Simulation summary

Calculations on GaAlSb2 [Pm] (-0.8% uniaxial strain along [010]) with HSE06@PBE yield a calculated band gap E$_g$ of 1.15 eV.